Computed values

Calculations on a surface N atom (bonded to 3 Ga, and to Si of the adsorbate; level with the adsorbate-free surface's top heavy atom; one of 2 alike) beside reacted trisilylamine (split into H7NSi3 (on N) and 2 × H (on Ga)) on clean (10-10)-oriented GaN surface (coverage 1.01 per nm²) with HSE06 ΔSCF on r2SCAN+rVV10 geometries (remark: its lab check passed, but had no case like this; other products may be lower) yield a N 1s binding energy (referenced to the vacuum level of the adsorbate-free surface, calibrated to one measured line) of 402.46 eV and a nitrogen 1s core-electron binding energy shift (ΔCEBE) from the same level in the substrate of 0.67 eV.
Calculations on a surface N atom (bonded to 3 Al, and to Si of the adsorbate; 0.2 Å above the adsorbate-free surface's top heavy atom) beside intact adsorbed SiH3(NMe2) on clean (10-10)-oriented AlN surface (coverage 1.08 per nm²) with HSE06 ΔSCF on r2SCAN+rVV10 geometries (remark: its lab check passed, but had no case like this; at best metastable, as a reacted form is lower) yield a N 1s binding energy (referenced to the vacuum level of the adsorbate-free surface, calibrated to one measured line) of 402.23 eV and a nitrogen 1s core-electron binding energy shift (ΔCEBE) from the same level in the substrate of 1.11 eV.
Calculations on an N atom (in Cl3H3N2W; bonded to 2 H and N; accepting an H bond from N, donating an H bond to Cl) of the adsorbed product of the step N-WCl4* + N2H4 → N-WCl3(NHNH2)* + HCl (earlier: WCl5 binds at N-H and loses Cl as HCl) on (0001) surface of β-Si3N4 with NH2 and NH coverages of 6.0 and 6.0 nm⁻² (coverage 0.67 per nm²) with r2SCAN ΔSCF on r2SCAN+rVV10 geometries (remark: its lab check passed, but had no case like this; the product may have lower forms) yield a N 1s binding energy (referenced to the vacuum level of the adsorbate-free surface, calibrated to one measured line) of 403.29 eV, a nitrogen 1s core-electron binding energy shift (ΔCEBE) from the same level in the substrate of 2.87 eV, an initial-state component of the N 1s binding energy shift with respect to the substrate line of 1.84 eV and a final-state component of the N 1s CLS (referenced to the substrate line) of 1.03 eV.
With RPBE ΔSCF on r2SCAN+rVV10 geometries, we obtain for a surface N atom (bonded to 5 Ti, and to Ti of the adsorbate; level with the adsorbate-free surface's top heavy atom) beside the adsorbed product of the step TiCl3* → TiCl2* + Cl* (earlier: TiCl4 dissociates at its bond to Cl) on clean (100)-oriented TiN surface (coverage 0.86 per nm²) (remark: its lab check passed, but had no case like this; the product may have lower forms) a N 1s core-level binding energy relative to E_F (calibrated against one experimental peak) of 397.39 eV and a nitrogen 1s core-electron binding energy shift (ΔCEBE) from the same level in the substrate of 0.17 eV.